Calculated properties

A surface Al atom (bonded to 3 N, and to Cl of the adsorbate; 1.5 Å below the adsorbate-free surface's top heavy atom) beside reacted SiH2Cl2 (split into ClFH2Si (with F from the slab, with no bond to the surface) and Cl (on Al)) on AlN(10-10), with one F on each top Al and one H on each top N (at a coverage of 1.08/nm²) was studied in r²SCAN ΔSCF on r²SCAN+rVV10 geometries (remark: its lab check passed, but had no case like this; its calibration, in a metal, may not carry over; other products may be lower), where its BE(Al 2p3/2) relative to E_vac of the surface prior to adsorption (single-line experimental calibration) equals 80.41 eV. the reaction (CH3)2NNH2* → N(CH3)2* + NH2* on Ir(111) precovered with 3.1 acac per nm² (1.61 nm² cell, acac: acetylacetonate) was studied in harmonic transition-state theory on r²SCAN+rVV10//rev-vdW-DF2 (remark: the same calculation in rev-vdW-DF2 missed its lab check on clean surfaces' barriers; the layer has a lower arrangement that the search missed; the layer rearranges into a higher form than its reference, and a lower one may exist; the search may have missed a lower arrangement of the layer; may be too fast, as any rise to the separated fragments isn't counted), where its log10(kf/s⁻¹) at 200 °C equals 10.6, its log10(kf/s⁻¹) at 300 °C equals 10.6 and its log10(kf/s⁻¹) at 400 °C equals 10.5. an O2_i molecule in a-In-Ga-Zn-O at an In:Ga:Zn atomic ratio of 2:1:3 (next to a void, where at charge 0 it settles as molecular O2 in the triplet state, one O lacking metal bonds and the other forming a 2.39 Å bond to Zn) was studied in DD-PBE0 (remark: a learned potential made the glass; not checked against measurements, and a related check on crystals missed; one site in one model; includes a lasting rearrangement of the glass), where its transition level ε(2-/0) measured down from the CBM equals 1.10 eV, its transition level ε(-/0) measured down from the CBM equals 1.15 eV and its transition level ε(2-/-) measured down from the CBM equals 1.06 eV. near-interface V_N, Si3N4 on the polar faces of Al0.25Ga0.75N (Al0.25Ga0.75N (000-1) N-face against Si3N4, interface 2, 5.9 Å into Al0.25Ga0.75N, site bonded to 2 Al + 2 Ga) was studied in HSE06 (remark: one site in one model), where its total spin magnetic moment (q = 0) equals 1 μB, its min. Al-Ga distance across vacancy (charge state 0) equals 2.93 Å and its Hirshfeld spin population of the most spin-polarized atom, Ga, charge state 0 equals 0.21 μB. AlH(CH3) adsorbed on Al-terminated θ-CuAl2(001) precovered with 2.2 Me-amd per nm² (1.83 nm² cell, Me-amd: N,N'-dimethylacetamidinate) was studied in RPBE//rev-vdW-DF2 (remark: the same calculation in rev-vdW-DF2 missed its lab check on clean surfaces; the layer has a lower arrangement that the search missed), where its formation energy from bulk Al and gaseous CH4 equals 0.45 eV. A Sn atom occupying an Al lattice site (Sn_Al) in ordered In0.25Al0.75P (P-43m, no. 215) (alloy with ordered site occupancies) was studied in HSE06 (remark: a lower state may be missing; a further charge may be stable; this method missed its lab check), where its maximum stable charge state, q_max equals 1 e and its minimum stable charge state equals 0.00 e. A Ni atom occupying a Si lattice site (Ni_Si) in zinc-blende Si0.5Ge0.5 (an ordered alloy, charge -1, spin 1/2, about Cs symmetry, nucleus: Si with 4 Ge at 2.40 to 2.42 Å, 3.74 Å from the atom with the most spin, mean of 2 alike) was studied in r²SCAN on HSE06 geometries (remark: not the lowest state that a search found; not HSE06's ground state; the isotropic part lacks core polarization), where its ²⁹Si Fermi contact term equals -20.1 MHz and its anisotropic part b of the silicon-29 hyperfine interaction (where A∥ = a + 2b) equals -2.24 MHz. Within HSE06 ΔSCF on r²SCAN+rVV10 geometries, a surface Mg atom (bonded to 5 O, and to Cl of the adsorbate; 0.1 Å above the adsorbate-free surface's top heavy atom; one of 4 alike) beside intact adsorbed TaCl5 on bare MgO(100) surface (at a coverage of 0.71/nm²) (remark: its lab check passed, but had no case like this; its calibration, in a metal, may not carry over; a bond of the surface opens) is found to have a BE(Mg 2p3/2) relative to E_vac of the surface prior to adsorption (single-line experimental calibration) of 54.03 eV. HfN(100), Hf/N-terminated: CO* → C* + O* was studied in optB88-vdW//rev-vdW-DF2 (remark: not checked against measurements), where its energy change of the surface reaction, each species adsorbed on its own equals -0.25 eV. Within r²SCAN ΔSCF on HSE06 geometries, an O atom (bonded to 1 Al at 1.80 Å, 1 Ga at 1.83 Å and 1 In at 2.14 Å; 2.6 Å from the defect's centre; 0.4 Å into the amorphous Al2O3 from the interface) at an O vacancy with added F (charge +1; 2.3 Å into the amorphous Al2O3 from the interface) in a stack of a-Al2O3/a-InGaZnO4 stack (remark: atoms' shifts narrowly missed their lab check; one small model of the interface) is found to have an O 1s core-level shift with respect to the mean binding energy in the interior of a-Al2O3 without the defect of 0.24 eV. Within HSE06 (relaxed in HSE06), F on O's site in amorphous In-Ga-Zn oxide (In:Ga:Zn = 1:3:6) (at an O site originally bonded to Ga at 1.93 Å, Zn at 1.96 Å, Zn at 1.99 Å, Zn at 2.05 Å) (remark: a learned potential made the glass; not checked against measurements; one site in one model; includes a lasting rearrangement of the glass) is found to have a Fermi level, counted upwards from the conduction band minimum, at which the ion takes two electrons and parts into a neutral O vacancy and a distant ion (charge +1) of 0.63 eV. Vacancy-mediated migration of Cu in palladium silicide Pd2Si (P-62m, no. 189) (on the Pd sublattice, in a pair with one Pd vacancy) was studied in optB86b-vdW on r²SCAN geometries (remark: the same calculation in r2SCAN missed its lab check), where its Ea for diffusion at constant cv equals 0.84 eV.